{"compound": "Pt3Zn2 (110)", "space_group": "P4/mmm", "system": "4.0 Å film", "method": "BEEF-vdW", "remark": "doubtful: it includes the strain energy of another functional's geometry", "surface formation energy [J/m²]": 1.52}
{"compound": "ScBN2 (001)", "space_group": "C2/m", "system": "4.9 Å film", "method": "DFT (r2SCAN)", "surface formation energy [J/m²]": 0.55}